Simulation summary

* N vacancy with added H and F near the interface of Si3N4 on the polar faces of GaN, 1.2 Å into amorphous Si3N4 from interface 1 (Ga face, (0001), of GaN): DFT (r2SCAN) (remark: one site in one model; shallow levels aren't counted) most stable defect charge state with the Fermi energy at the valence-band maximum of GaN 3 e, stable charge state for the Fermi level at the GaN conduction band minimum 1 e
* Al4Sb3As in No. 215, hydrogen incorporated on the antimony sublattice, chemically ordered alloy: r2SCAN+rVV10 with HSE06 band edges highest stable defect charge state 2 e
* amorphous In-Zn mixed oxide with a molar In-to-Zn ratio of 1:5, O atom (neighbours Zn at 1.94 Å (which has 3 O), Zn at 1.98 Å (4 O), Zn at 2.05 Å (4 O), Zn at 2.25 Å (3 O); 2.91 Å from the defect) at an O vacancy (charge 0; the missing O was bonded to 1 In and 3 Zn; nearest metals Zn at 1.5 Å, Zn at 2.0 Å, Zn at 2.4 Å, In at 2.5 Å and Zn at 3.1 Å): r2SCAN with half a core hole (remark: such values missed their lab check; a learned potential made the glass) change in oxygen K-edge X-ray absorption onset energy from that of the same atom without the defect -0.81 eV, O K-edge absorption centroid shift relative to the same atom without the defect -0.43 eV
* 4H-SiC/SiO2 heterostructure formed on the polar faces, added C atom (bonded to 1 C at 1.47 Å and 3 Si at 1.78 to 1.84 Å; 6.6 Å into the 4H-SiC from the interface at the Si face (0001) of 4H-SiC) at interstitial C (charge -2; 6.6 Å into the 4H-SiC from the interface at the Si face (0001) of 4H-SiC) in a stack: HSE06 ΔSCF (remark: atoms' shifts narrowly missed their lab check; one small model of the interface) C 1s core-level shift (CLS) referenced to the average binding energy inside the 4H-SiC with the defect absent -1.78 eV
* fluorine at the Σ5 (310)[001] symmetric tilt grain boundary in fcc aluminum, areal solute density 1/1.01 nm⁻²: RPBE (remark: only its sign in r2SCAN was checked against measurements) ΔW_sep per solute atom (Rice-Wang), solute at the most stable site of either fracture surface, negative for embrittlement -1.53 eV
* single interstitial Rh atom in a-TeO2, charge 0 e, most stable site in each amorphous cell, cell-averaged: PBEsol on r2SCAN geometries (remark: not checked against measurements; a learned potential made the glass) incorporation energy with respect to bulk Rh 1.36 eV, dissolution energy with respect to a free Rh atom -5.31 eV
* process S(O)2(OH)(OOH) + Si(SiH3)4 → H2SO4 + Si(SiH3)3(OSiH3) in the aqueous phase, 1 M undissociated species in pure water, implicit solvent only: ωB97M-V/SMD//B3LYP-D4 (remark: checked against only a few measurements) ΔG_rxn at 25 °C -487.1 kJ/mol, electronic reaction energy -489.8 kJ/mol
* Ta(NMe2)5 adsorbed on bare monoclinic HfO2(001), 0.95 intact molecules per nm²: ωB97M-V//r2SCAN+rVV10 (remark: not checked against measurements; partly dissociated, with a bond stretched by over 18%; the clean slab may have lower forms; at best metastable, as a reacted form is lower in r2SCAN+rVV10) adsorption energy, negative when adsorption is favourable -2.91 eV
* (001) SnF4 surface, reaction Sn* + 4 F* + Hdmae(g) → Sn vacancy + SnF3(dmae)(g) + HF(g) (dmae = 2-dimethylaminoethoxide) at a top Sn atom (originally bonded to 6 F), 1.65 nm^2 surface supercell: RPBE//r2SCAN+rVV10 (remark: r2SCAN+rVV10 missed its lab check on which materials etch) total reaction energy per atom removed 1.10 eV
* sulfur segregated at the Ru(0001)∥Si-terminated 3C-SiC(111) coincidence interface, most stable interstitial site, one solute atom per 0.76 nm², matched at 4:3 surface cells, rotated by 30°, SiC strained by 1.4% and 1.4%: DFT (r2SCAN) (remark: not checked against measurements; an idealized interface, with no sites tried inside the SiC) segregation energy from substitutional solution in bulk ruthenium (negative when the solute is bound) -0.06 eV
* Mg/W co-substituted HfO2 (monoclinic, P21/c) with cation fractions of 6.25% and 6.25%, respectively, fully relaxed Hf28Mg2W2O64 supercell, one special quasi-random structure: hybrid DFT (HSE06) (remark: not checked against measurements) ⟨ε∞⟩ 4.33
* 4H-silicon carbide, vanadium incorporated on the silicon sublattice paired with sulfur incorporated on the carbon sublattice, 4H polytype, charge +1, spin 1, on the quasi-cubic site of C and the quasi-cubic site of Si, about C3v symmetry, nucleus: V with 4 C at 1.98 to 2.48 Å and 1 S at 2.31 Å, part of the defect and with the most spin: PBEsol on HSE06 geometries (remark: transition-metal guests' couplings missed their lab check; the orbital term is left out, and may be large) isotropic part of the ⁵¹V A tensor -83.3 MHz, vanadium-51 axial hyperfine parameter b (with A∥ = a + 2b) 34.2 MHz
* Al8SbAs7 in No. 216, barium incorporated on the aluminum sublattice, site 16e of an ordered alloy, 4 As neighbours, ⟨d⟩ = 2.48 Å: r2SCAN with HSE06 band edges (remark: this method missed its lab check) transition level ε(0/−) measured from the VBM 0.82 eV, transition level ε(0/−) measured down from the CBM 0.84 eV
* amorphous In-Ga mixed oxide with a molar In-to-Ga ratio of 1:1, In atom (bonded to 5 O at 2.05 to 2.16 Å), pristine structure from quench run 8: DFT (r2SCAN) (remark: such values missed their lab check, which had only other elements; a learned potential made the glass) ¹¹⁵In quadrupole coupling C_Q (eQV_zz/h) 267 MHz, asymmetry parameter η of the electric field gradient tensor 0.23
* splitting of CoH(PF3)2* into CoH(PF3)* + PF3* on the mixed cobalt/silicon-terminated CoSi2(110) surface: rev-vdW-DF2 (remark: this method missed its lab check) activation barrier relative to the adsorbed reactant 0.71 eV
* antipolar orthorhombic Pbca ZrO2 with a magnesium cation fraction of 6.25% and a compensating oxygen-vacancy concentration of 3.12% of O sites, epitaxially strained to the (111) plane of the polar phase at -2% biaxial strain, in its own lowest-energy orientation, single Zr30Mg2O62 SQS: r2SCAN+rVV10 Bader charge of Mg (average) 1.77 e, Bader charge of Zr (average) 2.68 e, Bader charge of O (average) -1.35 e
* reaction in which H2O2 in water oxidizes the indium–phosphorus bond of the InP model cluster In(OH)2(H2O)-PH2, 2 extra explicit H2O, [etchant] = 1 M, multistep oxidation pathway: r2SCAN-D4/SMD//B3LYP-D4 (remark: this method missed its lab check; B3LYP-D4 and ωB97M-V disagree, so the saddle may be misplaced; the metal has fewer neighbors than in many solids, so may react far more easily than its film; the metal may hold too few waters; ωB97M-V's barriers on metals are below measured ones) overall free-energy barrier ΔG‡ (25 °C, largest climb from the reactants or any earlier minimum) 72.5 kJ/mol, log10 k (Eyring, per bond, k in s⁻¹, 25 °C, 1 M etchant) 0.1
* diamond (carbon), Pt_i migration, path: the lowest for long-range travel, charge 0: DFT (r2SCAN) diffusion barrier 4.73 eV
* the aqueous cleavage of the Mo-N bond of MoO2(OH)-NHMoO2OH (a cluster model of the oxidised surface of a nitride of Mo) by F⁻, 3 further explicit waters, etchant at 1 mol/L, a path on which the metal first binds the new group: LC-ωPBE-D3(BJ)/SMD//B3LYP-D4 (remark: this method missed its lab check; the metal has fewer neighbors than in many solids, so may react far more easily than its film; the metal may hold too few waters; ωB97M-V's barriers on metals are below measured ones; forms with a further bridge, which can be much lower, were left out) overall free-energy barrier ΔG‡ (25 °C, largest climb from the reactants or any earlier minimum) 23.9 kJ/mol, log10 k (Eyring, per bond, k in s⁻¹, 25 °C, 1 M etchant) 8.6
* single-layer WSe2 with an amorphous HfO2 overlayer, added F atom (bonded to 2 Hf at 2.08 to 2.13 Å with an angle of 105°; 1.4 Å into the amorphous HfO2 from the interface) at an O dangling bond (backed by two Hf) with F in place of the O (charge 0; 1.4 Å into the amorphous HfO2 from the interface) in a stack: PBEsol ΔSCF on HSE06+D3(BJ) geometries (remark: atoms' shifts narrowly missed their lab check; one small model of the interface) F 1s binding energy referenced to the valence band maximum of monolayer WSe2, single-line calibrated 685.04 eV
* amorphous In-Ga oxide (In:Ga = 1:5), Ga atom (bonded to 5 O; 3.72 Å from the defect) at interstitial H (charge -1; as a hydroxyl; nearest metals Ga at 2.2 Å, Ga at 2.4 Å, In at 2.7 Å, In at 3.0 Å and Ga at 3.2 Å): DFT (r2SCAN) (remark: not checked against measurements; a learned potential made the glass; metals trap two of the electrons, and in HSE06 such forms are almost never as stable as charge +1; includes a lasting rearrangement of the glass; without the cell's charged background, about 0.2 eV higher per unit of positive charge; with the core hole its sign may differ) ΔEB(Ga 1s, initial state) with respect to the pristine-film Ga average 0.32 eV, initial-state Ga 1s core-level binding energy shift relative to the same atom in the defect-free structure 0.08 eV
* beta-silicon nitride, lead incorporated on the silicon sublattice, charge -1, spin 1/2, about Cs symmetry, nucleus: Si with 4 N at 1.65 to 1.76 Å, 3.04 Å from the atom with the most spin, mean of 2 alike: hybrid DFT (HSE06) (remark: this charge is never the stable one) site spin magnetisation (Voronoi-cell integration) 0.003 electrons, atomic s spin population ρs (PAW sphere) -0.001 electrons, d-projected spin magnetization within the atom's PAW sphere 0.002 electrons
* ZrO2 (polar orthorhombic, No. 29) doped with Ca and Ta on 6.25% and 12.5% of the cation sites respectively, zero stress, single Zr26Ta4Ca2O64 SQS, single domain, axis 1 ∥ long axis, axis 3 ∥ P (fluorite reference): r2SCAN+rVV10 clamped-ion piezoelectric constant e33 0.62 C m⁻², e33, ionic part -2.13 C m⁻², C33 at fixed internal atomic coordinates 429 GPa
* silicon (Si) in No. 227, decohesion at a (100) layer of antimony atoms substituting for silicon, 1.69 Sb atoms/nm² (1 per 4 primitive surface cells), charge-neutral supercell, cleaved between atomic layers 1.36 Å apart: DFT (r2SCAN) unrelaxed E_sep (opening δ = 2.2 Å) 3.721 J/m2, rigid separation energy in the large-separation limit 4.036 J/m2
* (CH3)2NNH2* → CH3N(CH2)NH2* + H* on Ru(0001) at a DMPD precoverage of 1.3 nm⁻², 1.59 nm² cell, dmpd: 2,4-dimethylpentadienyl: rev-vdW-DF2 (remark: this method missed its lab check on clean surfaces' barriers) activation barrier relative to the adsorbed reactant 0.64 eV
* cyclo[C(CH3)(SiI3)CHCHCHCH] adsorbate on Si-terminated ZrSi2(021), Miller indices for c < a < b: detailed balance with unit sticking on rev-vdW-DF2 (remark: this method missed its lab check on binding energies) log10 of the desorption rate constant in s⁻¹ at 200 °C 6.7, log10 of the desorption rate constant in s⁻¹ at 300 °C 9.0, log10 of the desorption rate constant in s⁻¹ at 400 °C 10.6
* HZO (HfZrO4) in No. 7, hydrogen at an interstitial site paired with lanthanum incorporated on the hafnium sublattice, polar orthorhombic phase, Hf and Zr in alternate (001) planes, charge -1, spin 1/2, about C1 symmetry, nucleus: Zr with 7 O at 2.03 to 2.30 Å, 3.53 Å from the atom with the most spin: PBEsol on HSE06 geometries (remark: not checked against measurements; this charge is never the stable one; the sign means little, as η is near 1) ⁹¹Zr quadrupole coupling constant CQ 21.6 MHz
* gallium nitride (GaN), scandium incorporated on the gallium sublattice paired with manganese incorporated on the gallium sublattice, charge +2, spin 1, about Cs symmetry, nucleus: Sc with 4 N at 2.04 to 2.14 Å, part of the defect, 3.18 Å from the atom with the most spin: PBEsol on HSE06 geometries (remark: not checked against measurements) eQV_zz/h at the ⁴⁵Sc nucleus -10.9 MHz
* acetylacetone (enol) adsorbed on hydroxylated α-Al2O3(1-102), with 4.1 terminal OH and 4.1 bridging OH per nm², coverage 0.82 per nm², intact: rev-vdW-DF2//r2SCAN+rVV10 (remark: not checked against measurements; at best metastable, as a reacted form is lower in r2SCAN+rVV10) adsorption energy, negative when adsorption is favourable -1.50 eV
* H interstitial near the interfaces of Hf0.5Zr0.5O2 on SiO2 on Si(001), 0.7 Angstrom into the amorphous SiO2 layer from interface 2, the first SiO2–Hf0.5Zr0.5O2 interface, bonded to 1 O at charge +1, to 1 Hf at charge -1: hybrid DFT (HSE06) (remark: one site in one model; shallow levels aren't counted; its depth differs with its charge) most stable defect charge state with the Fermi energy at the top of the silicon valence band 1 e, equilibrium charge state at EF = EC in Si -1 e
* hafnium (Hf) in No. 194, under (0001)[1-100] shear, all other stress components relaxed: RPBE true shear stress at a shear strain of 14.8% 5.55 GPa, true shear stress at a shear strain of 15.8% 5.52 GPa, true shear stress at a shear strain of 17.5% 5.02 GPa
* amorphous InGaZnO4 (cooled at 270 K/ps), O atom (bonded to 1 In, 1 Ga and 1 Zn; 3.48 Å from the defect) at an O vacancy with one H 4.0 Å away (charge -1; as H on metal; the missing O was bonded to 2 In and 1 Ga; the metals nearest to the vacant site are Zn at 1.7 Å, In at 2.0 Å, In at 2.5 Å, Zn at 3.0 Å and Ga at 3.5 Å): HSE06 on r2SCAN geometries (remark: such values missed their lab check; a learned potential made the glass; it may ionize in a larger cell; metals trap two of the electrons, and in HSE06 such forms are almost never as stable as charge +1; the sign means little, as η is near 1) ¹⁷O NMR quadrupolar coupling parameter C_Q 3.87 MHz